Calculated properties

Compound & Case & Method & Ground-state partial charge on As from Bader analysis [e] & Atoms-in-molecules (AIM) charge on As with the core vacancy present and its charge counted [e] \\
\hline
bare (110) face of GaAs & surface As atom (bonded to 3 Ga, and to Zr of the adsorbate; 0.1 Å below the adsorbate-free surface's top heavy atom) beside intact adsorbed ZrCp(NMe2)3, coverage 0.74 per nm² & r2SCAN on r2SCAN+rVV10 geometries & -0.77 & -0.78 \\